Within ωB97X-D3(BJ), gaseous ScCl2I (name: dichloroiodoscandium) is found to have a Hirshfeld charge on the Sc atom of 0.62 e, a Hirshfeld charge on each Cl atom of -0.23 e and a Hirshfeld charge on the I atom of -0.16 e.

An O atom (bonded to 3 Hf at 2.00 to 2.19 Å; 4.4 Å into the amorphous Hf0.5Zr0.5O2 from the interface) in a stack of a-Hf₀.₅Zr₀.₅O₂/a-SiO₂ stack was studied in HSE06 (remark: one small model of the interface), where its intrinsic-atomic-orbital (IAO) charge of O (ground state) equals -0.73 e.

Within ωB97M-V with measured sublimation enthalpies and rev-vdW-DF2's formation energy of the solid, the reaction Ir(C2H4)2Cp(g) + AlI3(g) + 1/2 H2(g) → IrAl(s) + CpH(g) + 2 C2H4(g) + 3/2 I2(g) (remark: this method missed its lab check) is found to have a reaction enthalpy at 298 K of 1.30 eV.

The reaction Si-N + H2S → Si-SH + H-N of one molecule with one Si-N bond in Si₃N₄ with an amorphous structure (at one 1.65 Å bond picked as typical, with the attacked Si bonded to 4 N, and the leaving N to 2 Si at an angle of 129° to the bond) was studied in PBE0-D3(BJ) on r²SCAN+rVV10 geometries (remark: not checked against measurements; a learned potential made the glass), where its energy of the molecule beside the bond before it reacts (relative to the free gas and the empty glass) equals 3.45 eV.

Within PBE0-D3(BJ) on r²SCAN+rVV10 geometries, the reaction P=O + NH3 → P(NH2)-OH of one molecule with one P=O bond in B/P co-doped amorphous silica (3 B and 2 P per 14 Si, Si₂₈B₆P₄O₇₅ supercell) (at one 1.45 Å bond picked as typical, with the attacked P bonded to O at 1.45, O at 1.56, O at 1.56 and O at 1.58 Å, and the double bond's O to 1 P) (remark: the same calculation in r2SCAN+rVV10 missed its lab check on reaction energies; the glass is a bond-switching model) is found to have a reaction energy (from the free gas and the empty glass, negative if favourable) of 0.70 eV.

The etch step (*O)Si(OH)3 + H2O(g) → *OH + Si(OH)4(g) (H2O breaking the last Si-O back bond, with a neighbouring group of the surface as the proton's relay; once the site has reacted with 2 H2O) on amorphous SiO2 with 4.1 OH per nm² (at the Si that starts bonded to O at 1.62, O at 1.63, O at 1.63 and O at 1.63 Å, whose 1.63 Å bond breaks, 1.45 nm² cell) was studied in r²SCAN+rVV10 (remark: this method missed its lab check on barriers; one patch of a glass that a learned potential made; one site of one small amorphous model; the surface is metastable, as it has a lower form), where its activation barrier (from the adsorbed state) equals 1.69 eV, its transition-state energy (relative to the separated reactants) equals 0.93 eV and its reverse barrier (from the adsorbed products) equals 1.13 eV.

O interstitial in an amorphous In-Zn mixed oxide (In:Zn = 1:3 by moles of metal) (at a site where it rests at charge 0 as a peroxide ion, with O bonded to Zn at 1.98 Å, In at 2.18 Å, and O bonded to Zn at 1.94 Å, Zn at 2.08 Å, In at 2.27 Å) was studied in r2SCAN (remark: a learned potential made the glass; not checked against measurements, and a related check on crystals missed; a single hole may be bound too weakly; one site in one model), where its transition level below conduction band (-1/-2) equals 0.61 eV and its transition level above valence band (-1/-2) equals 0.36 eV.

Within scalar-relativistic r²SCAN, an isolated pair of neutral F and Mg atoms (lowest electronic state found, head-on collision, by centre-of-mass energy) (remark: not checked against measurements) is found to have a distance of closest approach (at 1000 eV) of 0.315 Å and a distance of closest approach (at 3000 eV) of 0.1839 Å.

Within PBE0-D3(BJ) on a saddle from the learned potential OrbMol-v2, MoBr₄ + SiH₄ → MoH(SiH₃)Br₄ (gas phase, oxidative addition) (remark: not checked against measurements; DFT didn't confirm this saddle) is found to have a transition-state electronic energy relative to the separated reactants (singlet path) of 84.6 kJ/mol.

Within HISS, Au on Si's site next to interstitial F in diamond cubic Si (space group Fd-3m) (net spin 1 μB at charge +1 and 2 μB at charge 0) (remark: it has rearranged away from the named sites; the spin is unsure; such values missed their lab check) is found to have a vertical emission energy if radiative (electron capture at charge +1) of 0.82 eV, a vertical photoionization energy (electron release from charge 0) of 1.06 eV, a vertical emission energy if radiative (hole capture at charge 0) of 0.37 eV and a vertical photoionization energy (hole release from charge +1) of 0.61 eV.

loss of one H atom from adsorbed CH₂CHCHC to the surface, forming CHCHCHC* and H*, on Al-terminated RuAl(100) was studied in optB88-vdW//rev-vdW-DF2 (remark: not checked against measurements), where its reaction energy (each species adsorbed separately) equals 0.47 eV.

Within r2SCAN, a Zn atom (bonded to 4 O; 2.88 Å from the defect) at interstitial H (charge -1; as H on metal; nearest metals Ga at 1.6 Å, Zn at 1.8 Å, Zn at 2.9 Å, Zn at 3.2 Å and Zn at 3.3 Å) in glassy InGaZnO₄ (remark: not checked against measurements; a learned potential made the glass; the structure isn't a minimum in HSE06; usually not the lowest form at this charge; without the cell's charged background, about 0.2 eV higher per unit of positive charge; with the core hole its sign may differ) is found to have an initial-state Zn 1s binding-energy shift (relative to its element's mean in the defect-free film) of 0.39 eV and an initial-state Zn 1s binding-energy shift (relative to the same atom without the defect) of -0.07 eV.

Within HSE06 on r²SCAN geometries, an O atom (bonded to 1 In and 3 Ga at 1.88 to 2.15 Å) in amorphous In-Ga oxide (In:Ga = 1:1) (defect-free, quenched sample 1) (remark: such values missed their lab check; a learned potential made the glass) is found to have a quadrupole coupling C_Q of ¹⁷O of -2.63 MHz.

Ca and Ta co-doped wurtzite AlN (33.3% and 16.7% of cation sites, respectively) (stress-free, one quasi-random Al24Ca16Ta8N48 cell) was studied in r2SCAN, where its longitudinal sound speed along c at open circuit equals 6.12 km/s.

Within r²SCAN-D4/SMD//B3LYP-D4, the aqueous-phase reaction of F⁻ with Si(SiH₃)(OH)₂-SiH₃ (Si cluster model) that breaks the Si-Si bond (3 further explicit waters, etchant at 1 mol/L, associative path) (remark: this method missed its lab check) is found to have a Gibbs energy barrier at 25 °C (largest rise from the reactants or any minimum reached first) of 42.5 kJ/mol and a log10 of the Eyring rate per bond in s⁻¹ (25 °C, 1 mol/L of etchant) of 5.4.

Within optB88-vdW//r²SCAN+rVV10, tricarbonyl(trimethylenemethane)ruthenium adsorbed on a full inhibitor layer of butanal (bound by butanal → C4H7O* + H*; 3.8 per nm²) on bare C54-TiSi2(001) (1.57 nm² cell) (remark: not checked against measurements; the inhibitors move aside, over an unknown barrier; the slab has a lower form) is found to have a molecular adsorption energy (negative if bound) of -0.90 eV.